According to r²SCAN on HSE06 geometries, Hg on Ga's site in wurtzite GaN (P63mc) (charge 0, spin 1/2, about Cs symmetry, nucleus: Ga with 4 N at 1.94 to 1.95 Å, 1.95 Å from the atom with the most spin) has a C<sub>Q</sub>(⁶⁹Ga) of 11.1 MHz and a local spin population from Voronoi analysis of -0.003 electrons.
According to PBEsol on HSE06 geometries, the carbon interstitial in beta-Ga<sub>2</sub>O<sub>3</sub> (C2/m, No. 12) (charge +1, spin 1/2, about C1 symmetry, nucleus: Ga with 6 O at 1.92 to 2.07 Å, 2.68 Å from the atom with the most spin) (remark: this charge is never the stable one) has a C<sub>Q</sub>(⁶⁹Ga) of -12.4 MHz and a local spin population from Voronoi analysis of 0.014 electrons.